DFT results

PBEsol (partly with r2SCAN force constants) + T-matrix and Boltzmann transport predicts that Si on Ga's site in ZnInGaO4 (R3m) (ordered model, charge +1, no free-carrier scattering, 1e20 defects/cm³) (remark: the same calculation in r2SCAN missed its lab check on dopants that give free carriers; the defect's scattering is probably a little low; the real, disordered material conducts heat much less well) has a mean phonon-defect scattering rate from the force-constant change alone (0.5 THz) of 0.0030 ns⁻¹, a mean phonon-defect scattering rate from the force-constant change alone (1 THz) of 0.045 ns⁻¹, a mean phonon-defect scattering rate from the force-constant change alone (1.5 THz) of 0.23 ns⁻¹, a mean phonon-defect scattering rate from the force-constant change alone (2 THz) of 1.1 ns⁻¹, a mean phonon-defect scattering rate from the force-constant change alone (3 THz) of 17 ns⁻¹ and a mean phonon-defect scattering rate from the force-constant change alone (4 THz) of 13 ns⁻¹.
r2SCAN + T-matrix and Boltzmann transport gives Ni on the Mg site in magnesium monoxide (neutral charge state, spin moment 2 μ_B, defect density 1×10²⁰ cm⁻³) (remark: this method missed its lab check; leaves out scattering by the defect's spin or reorientation) a mean phonon-defect scattering rate from the force-constant change alone (2 THz) of 0.018 ns⁻¹, a mean phonon-defect scattering rate from the force-constant change alone (3 THz) of 0.091 ns⁻¹, a mean phonon-defect scattering rate from the force-constant change alone (4 THz) of 0.28 ns⁻¹, a mean phonon-defect scattering rate from the force-constant change alone (6 THz) of 1.3 ns⁻¹, a mean phonon-defect scattering rate from the force-constant change alone (8 THz) of 7.1 ns⁻¹ and a mean phonon-defect scattering rate from the force-constant change alone (12 THz) of 16 ns⁻¹.
PBEsol (partly with r2SCAN force constants) + T-matrix and Boltzmann transport gives Y on the Ga site in monoclinic gallium sesquioxide (octahedral Ga position, charge q = 0, defect density 1e20 cm⁻³) (remark: the same calculation in r2SCAN missed its lab check; the longest shear waves are probably too slow) a mean phonon-defect scattering rate from the force-constant change alone (1 THz) of 0.40 ns⁻¹.
HSE06 (partly with r2SCAN force constants) + T-matrix and Boltzmann transport predicts that interstitial Mg in C (Fd-3m) (neutral, 1e20 defects/cm³) (remark: the same calculation in r2SCAN missed its lab check; from a small supercell, whose images affect the defect strongly) has a mean phonon-defect scattering rate from the force-constant change alone (4 THz) of 0.95 ns⁻¹, a mean phonon-defect scattering rate from the force-constant change alone (6 THz) of 5.9 ns⁻¹, a mean phonon-defect scattering rate from the force-constant change alone (8 THz) of 25 ns⁻¹, a mean phonon-defect scattering rate from the force-constant change alone (12 THz) of 160 ns⁻¹, a mean phonon-defect scattering rate from the force-constant change alone (16 THz) of 230 ns⁻¹ and a mean phonon-defect scattering rate from the force-constant change alone (24 THz) of 220 ns⁻¹.
r2SCAN + T-matrix and Boltzmann transport gives Cl on the C site in 3C-carborundum (F-43m) (1×10²⁰ cm⁻³ of defects in the +1 charge state, neglecting phonon-carrier scattering) (remark: this method missed its lab check on dopants that give free carriers; the defect's scattering is probably a little low) a mean phonon-defect scattering rate from the force-constant change alone (2 THz) of 0.21 ns⁻¹, a mean phonon-defect scattering rate from the force-constant change alone (3 THz) of 1.5 ns⁻¹, a mean phonon-defect scattering rate from the force-constant change alone (4 THz) of 9.2 ns⁻¹, a mean phonon-defect scattering rate from the force-constant change alone (6 THz) of 310 ns⁻¹, a mean phonon-defect scattering rate from the force-constant change alone (8 THz) of 90 ns⁻¹ and a mean phonon-defect scattering rate from the force-constant change alone (12 THz) of 110 ns⁻¹.
r2SCAN + T-matrix and Boltzmann transport gives Ta on the Ga site in gallium monophosphide (neutral charge state, spin moment 2 μ_B, defect density 1×10²⁰ cm⁻³) (remark: this method missed its lab check; leaves out scattering by the defect's spin or reorientation) a mean phonon-defect scattering rate from the force-constant change alone (0.5 THz) of 0.0082 ns⁻¹, a mean phonon-defect scattering rate from the force-constant change alone (1 THz) of 0.14 ns⁻¹, a mean phonon-defect scattering rate from the force-constant change alone (1.5 THz) of 0.87 ns⁻¹, a mean phonon-defect scattering rate from the force-constant change alone (2 THz) of 3.7 ns⁻¹ and a mean phonon-defect scattering rate from the force-constant change alone (3 THz) of 25 ns⁻¹.
PBEsol (partly with r2SCAN force constants) + T-matrix and Boltzmann transport predicts that S on a lattice site in germanium (neutral charge state, defect density 1×10²⁰ cm⁻³) (remark: the same calculation in r2SCAN missed its lab check; rough, as its electronic state depends on the k-points; the host's gap nearly or wholly closes in this functional; the force constants are rough) has a mean phonon-defect scattering rate from the force-constant change alone (0.5 THz) of 0.16 ns⁻¹, a mean phonon-defect scattering rate from the force-constant change alone (1 THz) of 3.4 ns⁻¹, a mean phonon-defect scattering rate from the force-constant change alone (1.5 THz) of 37 ns⁻¹, a mean phonon-defect scattering rate from the force-constant change alone (2 THz) of 56 ns⁻¹, a mean phonon-defect scattering rate from the force-constant change alone (3 THz) of 35 ns⁻¹ and a mean phonon-defect scattering rate from the force-constant change alone (4 THz) of 180 ns⁻¹.
r2SCAN + T-matrix and Boltzmann transport gives As on Si's site in beta-Si3N4 (P63/m) (charge +1, no free-carrier scattering, 1e20 defects/cm³) (remark: this method missed its lab check on dopants that give free carriers; the defect's scattering is probably a little low; this method makes the pure crystal's conductivity far too high) a mean phonon-defect scattering rate from the force-constant change alone (2 THz) of 0.023 ns⁻¹, a mean phonon-defect scattering rate from the force-constant change alone (3 THz) of 0.40 ns⁻¹, a mean phonon-defect scattering rate from the force-constant change alone (4 THz) of 0.42 ns⁻¹, a mean phonon-defect scattering rate from the force-constant change alone (6 THz) of 1.6 ns⁻¹, a mean phonon-defect scattering rate from the force-constant change alone (8 THz) of 11 ns⁻¹ and a mean phonon-defect scattering rate from the force-constant change alone (12 THz) of 40 ns⁻¹.
PBEsol (partly with r2SCAN force constants) + T-matrix and Boltzmann transport gives Se on the N site in aluminium nitride (1×10²⁰ cm⁻³ of defects in the +1 charge state, neglecting phonon-carrier scattering) (remark: the same calculation in r2SCAN missed its lab check on dopants that give free carriers; the defect's scattering is probably a little low) a mean phonon-defect scattering rate from the force-constant change alone (2 THz) of 0.25 ns⁻¹, a mean phonon-defect scattering rate from the force-constant change alone (3 THz) of 1.7 ns⁻¹, a mean phonon-defect scattering rate from the force-constant change alone (4 THz) of 13 ns⁻¹, a mean phonon-defect scattering rate from the force-constant change alone (6 THz) of 110 ns⁻¹, a mean phonon-defect scattering rate from the force-constant change alone (8 THz) of 110 ns⁻¹ and a mean phonon-defect scattering rate from the force-constant change alone (12 THz) of 77 ns⁻¹.
HSE06 (partly with r2SCAN force constants) + T-matrix and Boltzmann transport gives In on the Al site in corundum (aluminum(III) oxide) (charge state -2, off-center In, free-carrier scattering neglected, defect concentration 1×10²⁰ cm⁻³) (remark: the same calculation in r2SCAN missed its lab check on dopants that give free carriers; the defect's scattering is probably a little low) a mean phonon-defect scattering rate from the force-constant change alone (2 THz) of 1.8 ns⁻¹, a mean phonon-defect scattering rate from the force-constant change alone (3 THz) of 8.3 ns⁻¹, a mean phonon-defect scattering rate from the force-constant change alone (4 THz) of 26 ns⁻¹, a mean phonon-defect scattering rate from the force-constant change alone (6 THz) of 270 ns⁻¹, a mean phonon-defect scattering rate from the force-constant change alone (8 THz) of 220 ns⁻¹ and a mean phonon-defect scattering rate from the force-constant change alone (12 THz) of 270 ns⁻¹.
r2SCAN + T-matrix and Boltzmann transport gives Ga on the In site in bixbyite diindium trioxide (Ia-3) (In site with S6 symmetry, charge state +2, free-carrier scattering neglected, defect concentration 1 × 10²⁰ cm⁻³) (remark: this method missed its lab check on dopants that give free carriers; the defect's scattering is probably a little low; rough, as an atom is too loosely held to be harmonic) a mean phonon-defect scattering rate from the force-constant change alone (0.5 THz) of 0.21 ns⁻¹, a mean phonon-defect scattering rate from the force-constant change alone (1 THz) of 4.0 ns⁻¹, a mean phonon-defect scattering rate from the force-constant change alone (1.5 THz) of 32 ns⁻¹, a mean phonon-defect scattering rate from the force-constant change alone (2 THz) of 100 ns⁻¹, a mean phonon-defect scattering rate from the force-constant change alone (3 THz) of 140 ns⁻¹ and a mean phonon-defect scattering rate from the force-constant change alone (4 THz) of 110 ns⁻¹.
HSE06 (partly with r2SCAN force constants) + T-matrix and Boltzmann transport gives Nb on the Ga site in gallium mononitride (1×10²⁰ cm⁻³ of defects in the +2 charge state, neglecting phonon-carrier scattering) (remark: the same calculation in r2SCAN missed its lab check on dopants that give free carriers; the defect's scattering is probably a little low; from a small supercell, whose images affect the defect strongly) a mean phonon-defect scattering rate from the force-constant change alone (1 THz) of 0.050 ns⁻¹, a mean phonon-defect scattering rate from the force-constant change alone (1.5 THz) of 0.25 ns⁻¹, a mean phonon-defect scattering rate from the force-constant change alone (2 THz) of 0.77 ns⁻¹, a mean phonon-defect scattering rate from the force-constant change alone (3 THz) of 3.6 ns⁻¹, a mean phonon-defect scattering rate from the force-constant change alone (4 THz) of 12 ns⁻¹ and a mean phonon-defect scattering rate from the force-constant change alone (6 THz) of 35 ns⁻¹.
r2SCAN + T-matrix and Boltzmann transport predicts that a P interstitial defect in zinc-blende boron nitride (1×10²⁰ cm⁻³ of defects in the +3 charge state, neglecting phonon-carrier scattering) (remark: this method missed its lab check on dopants that give free carriers; the defect's scattering is probably a little low) has a mean phonon-defect scattering rate from the force-constant change alone (3 THz) of 0.84 ns⁻¹, a mean phonon-defect scattering rate from the force-constant change alone (4 THz) of 3.0 ns⁻¹, a mean phonon-defect scattering rate from the force-constant change alone (6 THz) of 22 ns⁻¹, a mean phonon-defect scattering rate from the force-constant change alone (8 THz) of 130 ns⁻¹, a mean phonon-defect scattering rate from the force-constant change alone (12 THz) of 240 ns⁻¹ and a mean phonon-defect scattering rate from the force-constant change alone (16 THz) of 150 ns⁻¹.
r2SCAN + T-matrix and Boltzmann transport predicts that a Cu interstitial defect in zinc-blende boron monophosphide (1×10²⁰ cm⁻³ of defects in the +1 charge state, neglecting phonon-carrier scattering) (remark: this method missed its lab check on dopants that give free carriers) has a mean phonon-defect scattering rate from the force-constant change alone (1.5 THz) of 0.038 ns⁻¹, a mean phonon-defect scattering rate from the force-constant change alone (2 THz) of 0.12 ns⁻¹, a mean phonon-defect scattering rate from the force-constant change alone (3 THz) of 0.70 ns⁻¹, a mean phonon-defect scattering rate from the force-constant change alone (4 THz) of 2.6 ns⁻¹, a mean phonon-defect scattering rate from the force-constant change alone (6 THz) of 22 ns⁻¹ and a mean phonon-defect scattering rate from the force-constant change alone (8 THz) of 48 ns⁻¹.
HSE06 (partly with r2SCAN force constants) + T-matrix and Boltzmann transport gives an As interstitial defect in elemental silicon (1×10²⁰ cm⁻³ of defects in the +1 charge state, neglecting phonon-carrier scattering) (remark: the same calculation in r2SCAN missed its lab check on dopants that give free carriers; from a small supercell, whose images affect the defect strongly) a mean phonon-defect scattering rate from the force-constant change alone (1 THz) of 0.27 ns⁻¹, a mean phonon-defect scattering rate from the force-constant change alone (1.5 THz) of 1.7 ns⁻¹, a mean phonon-defect scattering rate from the force-constant change alone (2 THz) of 8.6 ns⁻¹, a mean phonon-defect scattering rate from the force-constant change alone (3 THz) of 180 ns⁻¹, a mean phonon-defect scattering rate from the force-constant change alone (4 THz) of 130 ns⁻¹ and a mean phonon-defect scattering rate from the force-constant change alone (6 THz) of 130 ns⁻¹.
HSE06 (partly with r2SCAN force constants) + T-matrix and Boltzmann transport predicts that S on the P site in zinc-blende aluminum monophosphide (F-43m) (1×10²⁰ cm⁻³ of defects in the +1 charge state, neglecting phonon-carrier scattering) (remark: the same calculation in r2SCAN missed its lab check on dopants that give free carriers; the defect's scattering is probably a little low) has a mean phonon-defect scattering rate from the force-constant change alone (1 THz) of 0.0027 ns⁻¹, a mean phonon-defect scattering rate from the force-constant change alone (1.5 THz) of 0.016 ns⁻¹, a mean phonon-defect scattering rate from the force-constant change alone (2 THz) of 0.062 ns⁻¹, a mean phonon-defect scattering rate from the force-constant change alone (3 THz) of 0.82 ns⁻¹, a mean phonon-defect scattering rate from the force-constant change alone (4 THz) of 4.6 ns⁻¹ and a mean phonon-defect scattering rate from the force-constant change alone (6 THz) of 3.9 ns⁻¹.
HSE06 (partly with r2SCAN force constants) + T-matrix and Boltzmann transport predicts that Sc on the In site in indium monophosphide (neutral charge state, defect density 1×10²⁰ cm⁻³) (remark: the same calculation in r2SCAN missed its lab check) has a mean phonon-defect scattering rate from the force-constant change alone (0.5 THz) of 0.047 ns⁻¹, a mean phonon-defect scattering rate from the force-constant change alone (1 THz) of 1.1 ns⁻¹, a mean phonon-defect scattering rate from the force-constant change alone (1.5 THz) of 9.2 ns⁻¹, a mean phonon-defect scattering rate from the force-constant change alone (2 THz) of 23 ns⁻¹ and a mean phonon-defect scattering rate from the force-constant change alone (3 THz) of 8.6 ns⁻¹.
r2SCAN + T-matrix and Boltzmann transport predicts that H on the As site in cubic boron monoarsenide (F-43m) (1E20 defects/cm3, defect charge -1 e, 1 unpaired e⁻, H relaxed away from the ideal site, free-carrier scattering not included) (remark: this method missed its lab check on dopants that give free carriers; leaves out scattering by the defect's spin or reorientation) has a mean phonon-defect scattering rate from the force-constant change alone (1.5 THz) of 1.5 ns⁻¹, a mean phonon-defect scattering rate from the force-constant change alone (2 THz) of 32 ns⁻¹, a mean phonon-defect scattering rate from the force-constant change alone (3 THz) of 37 ns⁻¹, a mean phonon-defect scattering rate from the force-constant change alone (4 THz) of 110 ns⁻¹, a mean phonon-defect scattering rate from the force-constant change alone (6 THz) of 77 ns⁻¹ and a mean phonon-defect scattering rate from the force-constant change alone (8 THz) of 77 ns⁻¹.
PBEsol (partly with r2SCAN force constants) + T-matrix and Boltzmann transport predicts that a Mo interstitial defect in gallium monoarsenide (neutral charge state, defect density 1×10²⁰ cm⁻³) (remark: the same calculation in r2SCAN missed its lab check; from a small supercell, whose images affect the defect strongly; the force constants are rough) has a mean phonon-defect scattering rate from the force-constant change alone (0.5 THz) of 0.050 ns⁻¹, a mean phonon-defect scattering rate from the force-constant change alone (1 THz) of 1.5 ns⁻¹, a mean phonon-defect scattering rate from the force-constant change alone (1.5 THz) of 120 ns⁻¹, a mean phonon-defect scattering rate from the force-constant change alone (2 THz) of 100 ns⁻¹, a mean phonon-defect scattering rate from the force-constant change alone (3 THz) of 86 ns⁻¹ and a mean phonon-defect scattering rate from the force-constant change alone (4 THz) of 79 ns⁻¹.
PBEsol (partly with r2SCAN force constants) + T-matrix and Boltzmann transport predicts that Sn on the Si site in zinc-blende GeSi (F-43m) (ordered structure, neutral charge state, defect concentration 1×10²⁰ cm⁻³) (remark: the same calculation in r2SCAN missed its lab check; the real, disordered material conducts heat much less well) has a mean phonon-defect scattering rate from the force-constant change alone (0.5 THz) of 0.0015 ns⁻¹, a mean phonon-defect scattering rate from the force-constant change alone (1 THz) of 0.027 ns⁻¹, a mean phonon-defect scattering rate from the force-constant change alone (1.5 THz) of 0.20 ns⁻¹, a mean phonon-defect scattering rate from the force-constant change alone (2 THz) of 2.8 ns⁻¹, a mean phonon-defect scattering rate from the force-constant change alone (3 THz) of 31 ns⁻¹ and a mean phonon-defect scattering rate from the force-constant change alone (4 THz) of 18 ns⁻¹.
HSE06 (partly with r2SCAN force constants) + T-matrix and Boltzmann transport predicts that N on the O site in bromellite (beryllium monoxide) (neutral charge state, 1 unpaired electron, defect concentration 1 × 10²⁰ cm⁻³) (remark: the same calculation in r2SCAN missed its lab check; leaves out scattering by the defect's spin or reorientation) has a mean phonon-defect scattering rate from the force-constant change alone (3 THz) of 3.3 ns⁻¹, a mean phonon-defect scattering rate from the force-constant change alone (4 THz) of 13 ns⁻¹, a mean phonon-defect scattering rate from the force-constant change alone (6 THz) of 91 ns⁻¹, a mean phonon-defect scattering rate from the force-constant change alone (8 THz) of 140 ns⁻¹, a mean phonon-defect scattering rate from the force-constant change alone (12 THz) of 69 ns⁻¹ and a mean phonon-defect scattering rate from the force-constant change alone (16 THz) of 58 ns⁻¹.
r2SCAN + T-matrix and Boltzmann transport predicts that Y on the In site in indium monoarsenide (neutral charge state, defect density 1×10²⁰ cm⁻³) (remark: this method missed its lab check; the host's gap nearly or wholly closes in this functional) has a mean phonon-defect scattering rate from the force-constant change alone (0.5 THz) of 0.25 ns⁻¹, a mean phonon-defect scattering rate from the force-constant change alone (1 THz) of 11 ns⁻¹, a mean phonon-defect scattering rate from the force-constant change alone (1.5 THz) of 54 ns⁻¹ and a mean phonon-defect scattering rate from the force-constant change alone (2 THz) of 21 ns⁻¹.